First-principles data

Task: estimate the AFQMC result for zinc blende magnesium telluride.
Answer: bulk modulus K 38 GPa

Q: What does PBEsol give for Sr3Ba3P3ICl2 (Cm)?
A: The bulk modulus K is 31 GPa.

Task: estimate the PET-OMAD-S (machine-learned potential) result for HfSSe (Pnma).
Answer: bulk modulus K 81 GPa

Q: What does PET-OMat-S (machine-learned potential) give for Ir7Rh (Fm-3m)?
A: The bulk modulus K is 323 GPa.

Task: estimate the PBEsol result for CaAcGaO4 (I4mm).
Answer: bulk modulus K 148 GPa

Task: estimate the PBEsol result for AlNi5As (P4/mmm).
Answer: bulk modulus K 193 GPa

Q: What does PET-OMat-S (machine-learned potential) give for Sn3As2S6 (P-3)?
A: The bulk modulus K is 34 GPa.

Q: What does HSE06 give for V2TaC2 (R-3m)?
A: The bulk modulus K is 274 GPa.